First-principles data

Within r2SCAN meta-GGA, monoclinic HfTa3N6 (space group P21/m, monoclinic) is found to have a mean atomic volume of 10 A^3/atom.

Within r²SCANh, monoclinic Y12Bi3VO28 (space group C2/m, monoclinic) (no spin) is found to have a mean atomic volume of 13 A^3/atom.

Within r2SCAN meta-GGA, trigonal tin(IV) selenate (space group P-3, trigonal) is found to have a mean atomic volume of 14 A^3/atom.

orthorhombic TaCoB (space group Pmmn, orthorhombic) was studied in r2SCAN meta-GGA, where its mean atomic volume equals 11 A^3/atom.